Computed values

At the DFT-r2SCAN level, the (10-10) face of cadmium aluminum oxide (CdAl2O4) (space group R-3) shows a surface energy of 1.38 J/m2.